DFT results

## the aqueous cleavage of the Ge-O bond of Ge(OH)3-OGe(OH)3 (a cluster model of GeO2) by HF2⁻, 3 further explicit waters, etchant at 1 mol/L, associative path
ωB97M-V/SMD//B3LYP-D4 results
remark: this method missed its lab check
free energy of intermediate 1 (adduct) at 25 °C with respect to the separated reactants: -3.1 kJ/mol

## Ge(100)-2×1 with both atoms of every dimer capped by a single H, reaction Ge-H* + Hf(NEtMe)4 → Ge-NEtMe* + HfH(NEtMe)3 (ligand's swap with surface hydrogen), 1.28 nm² surface cell
r²SCAN+rVV10 results
length of the newly formed Ge-N bond in the product: 1.86 Å

## Si3N4 on the polar faces of Al0.25Ga0.75N, Si atom (bonded to 4 N at 1.69 to 1.81 Å; 1.7 Å from the defect's centre; 3.0 Å into the amorphous Si3N4 from the interface at the N face (000-1) of Al0.25Ga0.75N) at an N vacancy (charge +3; 4.0 Å into the amorphous Si3N4 from the interface at the N face (000-1) of Al0.25Ga0.75N) in a stack
HSE06 ΔSCF results
remark: atoms' shifts narrowly missed their lab check; one small model of the interface; the frozen core made Si's shifts 12% too large in test molecules
Si 2p binding energy shift relative to the average inside the defect-free amorphous Si3N4: 1.15 eV

## acetylacetonate ligand loss from AlH(acac)* on Al-terminated Ni2Al3(10-11), leaving AlH* and acac* on the surface, acac: acetylacetonate
rev-vdW-DF2 results
r(Al···O) of the scissile bond in the transition structure: 2.00 Å
ν‡ (magnitude of the imaginary frequency, fixed slab): 100 cm^-1
total net Bader charge of the adsorbed species in the TS geometry: -2.07 e
ZPE correction to the forward barrier: -0.05 eV

## aqueous-phase scission of the silicon–nitrogen bond in Si(CH3)(NH2)2-NHSiH3 (a molecular model for SiCN) by the H2F3⁻ ion, associative pathway, 3 additional explicit waters, etchant concentration 1 mol/L
ωB97M-V/C-PCM//B3LYP-D4 results
remark: this method missed its lab check; probably overstates the barrier, as another protonated group would leave first; ωB97M-V's Si-N barriers are far below those from measured etch rates
overall free-energy barrier ΔG‡ (25 °C, largest climb from the reactants or any earlier minimum): 40.5 kJ/mol
log10 of the pseudo-first-order Eyring rate constant per bond in s⁻¹ at 25 °C and 1 mol/L etchant: 5.7

## reaction AlCl3* → AlCl2* + Cl* on Al-terminated θ-CuAl2(001) precovered with 2.2 acac per nm², 1.83 nm² cell, acac: acetylacetonate
RPBE//rev-vdW-DF2 results
remark: the saddle has no imaginary mode on a rigid slab; the surface itself rearranges; counts from the reactant's rearranged layer; the top may be too high, as its layer is in a higher form than the reactant's; the clean surface's cell may differ in width
E_TS(covered) − E_TS(clean), both relative to the gas phase: 0.91 eV

## α-cristobalite SiO2(101) with a single-silanol density of 4.9 nm⁻², band of the Si-O stretch of OH bonded to Hf and Si (one mode per cell) at the reacting site before the step O-Hf(OMe)3* + H2S → O-Hf(OMe)2(SH)* + MeOH (earlier: Hf(OMe)4 monomer binds at O-H and loses OMe as MeOH), cell area 1.6 nm²
rev-vdW-DF2 results
remark: such values missed their lab check in r2SCAN+rVV10
wave number (harmonic): 821 cm^-1

## dissociation of adsorbed CH3CH2OH into adsorbed CH3CH2O and H on CO-precovered Ir(111) (7.8 CO per nm²), surface cell area 1.03 nm²
rev-vdW-DF2 results
remark: this method missed its lab check on clean surfaces' barriers; the layer rearranges into a higher form than its reference, and a lower one may exist
transition-state energy relative to the adsorbed reactant: 0.74 eV
transition-state energy relative to the separately adsorbed products: 0.56 eV
E_TS(covered) − E_TS(clean), both relative to the gas phase: 0.27 eV